{"formula": "CsYSe₂", "sg": "P6₃/mmc, No. 194", "xc": "r2SCAN+rVV10 shifted to the HSE06 gap", "refractive index at 589 nm (across c)": 2.42, "refractive index at 589 nm (along c)": 2.34}